Simulation summary

Formula & Space group & Case & Method & Workfunction [eV] \\
\hline
Au₂NiLa₂ & C2/m & (010)-oriented surface, d_slab = 4.0 Å & r2SCAN+rVV10 & 2.6 \\